GeIn2La3 (space group P-3m1) by PET-MAD-S 1.6 (machine-learned potential) -> volume per atom 29 Å³/atom
cubic perovskite CaCsH3 by hybrid DFT (HSE06) -> volume per atom 20 Å³/atom
Cs2NH5 (space group Cm) by B3PW91 -> volume per atom 22 Å³/atom
Cs2Cu2SSe (space group Amm2) by DFT (PBEsol) -> volume per atom 34 Å³/atom
O6TiY3 (space group R3) by HSEsol -> volume per atom 13 Å³/atom
N4TiW3 (space group Imm2) by DFT (r2SCAN) -> volume per atom 10 Å³/atom
AgAl2SiSr (space group Imm2) by PET-OMat-S (machine-learned potential) -> volume per atom 21 Å³/atom
C4NbTa3Ti (space group Cm) by DFT (PBEsol) -> volume per atom 12 Å³/atom